First-principles data

alpha-MgH2 [P42/mnm, tetragonal]
functional: PET-MAD-S 1.6+D3(BJ) (machine-learned potential)
enthalpy of formation: -0.25 eV/atom
experimental value: formation enthalpy = -75.3 kJ/mol (rutile)

AlIn4P4Sb [Cm, monoclinic]
functional: PBEsol
remark: doubtful: it includes the strain energy of another functional's geometry
enthalpy of formation: -0.20 eV/atom

Pb2SSe [P4/mmm, tetragonal]
functional: LDA
remark: doubtful: it includes the strain energy of another functional's geometry
enthalpy of formation: -0.64 eV/atom

W2SeTe3 [Pm, monoclinic]
functional: r²SCAN
remark: doubtful: it includes the strain energy of another functional's geometry
enthalpy of formation: -0.23 eV/atom